First-principles data

* Ba2PrUO6 [I4/m]: r²SCAN+U shifted to the HSE06 gap zero-frequency electronic refractive index 1.99, high-frequency dielectric constant 3.95, refractive index at a wavelength of 589 nm 2.03, long-wavelength birefringence 0.035, birefringence Δn at 589 nm 0.037, reciprocal dispersive power 36
* CsPbI2F [P4/mmm, #123]: r²SCAN shifted to the HSE06 gap + SOC zero-frequency electronic refractive index 2.26, high-frequency dielectric constant 5.11, refractive index at a wavelength of 589 nm 2.54, long-wavelength birefringence 0.593, birefringence Δn at 589 nm 0.903, photon energy at which the direct absorption coefficient reaches 1 μm⁻¹ 1.23 eV
* NaAlH2 [Pm, #6]: r²SCAN shifted to the HSE06 gap zero-frequency electronic refractive index 2.40, high-frequency dielectric constant 5.74, long-wavelength birefringence 0.940, birefringence Δn at 589 nm 4.088, photon energy at which the direct absorption coefficient reaches 1 μm⁻¹ 1.85 eV, theoretical blueshift of the absorption onset from the bandgap 0.60 eV
* ordered Sn0.75Ge0.25S [Pm, #6]: r²SCAN+rVV10 shifted to the HSE06 gap zero-frequency electronic refractive index 3.43, high-frequency dielectric constant 11.8, refractive index at a wavelength of 589 nm 4.35, long-wavelength birefringence 0.189, birefringence Δn at 589 nm 0.307, photon energy at which the direct absorption coefficient reaches 1 μm⁻¹ 1.68 eV
* ordered Sn0.25Ge0.75O2 [Immm, #71]: r²SCAN shifted to the HSE06 gap zero-frequency electronic refractive index 1.93, high-frequency dielectric constant 3.73, refractive index at a wavelength of 589 nm 1.96, long-wavelength birefringence 0.079, birefringence Δn at 589 nm 0.077, reciprocal dispersive power 42
* Sr2AgAs [Fm-3m]: r²SCAN+rVV10 shifted to the HSE06 gap zero-frequency electronic refractive index 5.45, high-frequency dielectric constant 29.7, refractive index at a wavelength of 589 nm 2.40, photon energy at which the direct absorption coefficient reaches 1 μm⁻¹ 0.63 eV, theoretical blueshift of the absorption onset from the bandgap 0.38 eV, photon energy at which the direct absorption coefficient reaches 10 μm⁻¹ 0.76 eV
* CsKHgCl4 [P21/m]: r²SCAN+rVV10 shifted to the HSE06 gap zero-frequency electronic refractive index 1.70, high-frequency dielectric constant 2.89, refractive index at a wavelength of 589 nm 1.73, long-wavelength birefringence 0.034, birefringence Δn at 589 nm 0.034, reciprocal dispersive power 28
* KCeON [R3m, #160]: r²SCAN shifted to the HSE06 gap zero-frequency electronic refractive index 2.23, high-frequency dielectric constant 4.95, refractive index at a wavelength of 589 nm 2.38, long-wavelength birefringence 0.334, birefringence Δn at 589 nm 0.434, reciprocal dispersive power 9.0
* NiU3O10 [P-1]: r²SCAN+U shifted to the HSE06 gap zero-frequency electronic refractive index 2.15, high-frequency dielectric constant 4.63, refractive index at a wavelength of 589 nm 2.23, long-wavelength birefringence 0.136, birefringence Δn at 589 nm 0.162, reciprocal dispersive power 18
* C9H12ClN [P-1]: r²SCAN+rVV10 shifted to the HSE06 gap zero-frequency electronic refractive index 1.72, high-frequency dielectric constant 2.95, refractive index at a wavelength of 589 nm 1.76, long-wavelength birefringence 0.288, birefringence Δn at 589 nm 0.321, reciprocal dispersive power 26
* CaCu2O4 [I4_1/a, #88]: r²SCAN shifted to the HSE06 gap zero-frequency electronic refractive index 2.57, high-frequency dielectric constant 6.60, refractive index at a wavelength of 589 nm 2.90, long-wavelength birefringence 0.542, birefringence Δn at 589 nm 0.724, photon energy at which the direct absorption coefficient reaches 1 μm⁻¹ 2.47 eV
* CuGa5S8 [P-42m, #111]: r²SCAN shifted to the HSE06 gap zero-frequency electronic refractive index 2.42, high-frequency dielectric constant 5.85, refractive index at a wavelength of 589 nm 2.56, long-wavelength birefringence 0.077, birefringence Δn at 589 nm 0.105, photon energy at which the direct absorption coefficient reaches 1 μm⁻¹ 2.48 eV